First-principles data

## hexagonal lanthanum oxide (space group P-3m1, no. 164), O_i-H_i associate, charge 0, spin 1/2, about Cs symmetry, nucleus: La with 7 O at 2.32 to 2.68 Å, 2.32 Å from the atom with the most spin
DFT-HSE06 results
remark: this charge is never the stable one; the isotropic part lacks core polarization
isotropic part of the ¹³⁹La hyperfine tensor: 168 MHz
anisotropic ¹³⁹La hyperfine coupling constant b (A∥ = a + 2b): 20.7 MHz

## monoclinic zirconia (space group P21/c, no. 14), La_Zr center, charge +1, spin 1, about C1 symmetry, nucleus: La with 7 O at 2.32 to 2.42 Å, part of the defect, 2.35 Å from the atom with the most spin
PBEsol on HSE06 geometries results
remark: a lower, rearranged state exists; the isotropic part lacks core polarization
isotropic part of the ¹³⁹La hyperfine tensor: 65.6 MHz
anisotropic ¹³⁹La hyperfine coupling constant b (A∥ = a + 2b): -19.1 MHz

## HZO (space group Pc, no. 7), La_Zr center, polar orthorhombic phase, Hf and Zr in alternate (001) planes, charge +2, spin 3/2, about C1 symmetry, nucleus: La with 8 O at 2.29 to 2.91 Å, part of the defect, 4.7 Å from the atom with the most spin
DFT-HSE06 results
remark: a lower, rearranged state exists; the ground state is unsure; the defect's images may have set the spin's place; the isotropic part lacks core polarization
isotropic part of the ¹³⁹La hyperfine tensor: 46.0 MHz
anisotropic ¹³⁹La hyperfine coupling constant b (A∥ = a + 2b): 14.0 MHz

## m-hafnium oxide, V_O-La_Hf associate, charge 0, spin 1/2, on the O site with 3 Hf at a mean 2.08 Å, about C1 symmetry, nucleus: La with 7 O at 2.23 to 3.13 Å, part of the defect, 3.74 Å from the atom with the most spin
DFT-HSE06 results
remark: hardly checked against measurements for such a metal; the isotropic part lacks core polarization
isotropic part of the ¹³⁹La hyperfine tensor: 393 MHz
anisotropic ¹³⁹La hyperfine coupling constant b (A∥ = a + 2b): 43.6 MHz